DFT results

crystal  symmetry  case  theory  remark  result
Ni3 Te4  C2/m  -  r2SCAN-L  doubtful: it includes the strain energy of another functional's geometry  heat of formation -0.19 eV per atom
Co3 Fe3 Pd2  P3m1  constrained to the Co₃Pd₂Ge₃ lattice  DFT (LDA)  -  net magnetic moment μ 1.71 μB/atom
C₃H₇PO₂  P1̄  -  vdW-DF2  -  calculated E_gap 4.20 eV
Cu3 Ga2 Ti5  P3m1  -  DFT-PBEsol  -  cell volume per atom 14.9 A^3/atom